1. clean (100)-oriented copper surface, recoil ejection of Cu from the surface, topmost Cu, 8-fold coordinated to Cu atoms of the surface, recoiling along the outward normal with an initial 5.133 eV, lateral cell area 1.01 nm², 0 K, single MD trajectory: r²SCAN molecular dynamics (remark: may be off, as the trajectory didn't conserve energy well) maximum restoring force on the Cu atom 1.76 eV/Å, copper height increase Δh at peak force 1.19 Å, θ_exit (from the surface normal, as the Cu comes clear) 6 °, kinetic energy of the outgoing copper atom transverse to the surface normal as it comes free 0.01 eV, total kinetic energy of the slab atoms at the moment the Cu comes clear 0.19 eV, max atomic displacement (slab atoms, at the time of Cu escape) 0.22 Å